Computed values

diamond cubic Si [Fd-3m], vacancy of Si next to interstitial Li, charge +1, spin 1, about Cs symmetry, nucleus: Si with 4 Si at 2.35 to 2.36 Å, 3.65 Å from the atom with the most spin, mean of 2 alike
functional: HSE06
spin density integrated over the atom's Voronoi cell: 0.033 electrons
PAW-sphere s spin population of the atom: 0.002 electrons
p-orbital spin population in the atom's PAW sphere: 0.013 electrons
d-projected spin magnetization within the atom's PAW sphere: 0.001 electrons

4H-SiC [P63mc], P-for-Si substitution adjacent to the C self-interstitial (P_Si–C_i), 4H polytype, charge 0, spin 1/2, on the hexagonal site of Si, about Cs symmetry, nucleus: Si with 5 C at 1.86 to 2.21 Å, 2.21 Å from the atom with the most spin, mean of 2 alike
functional: r2SCAN on HSE06 geometries
spin density integrated over the atom's Voronoi cell: 0.031 electrons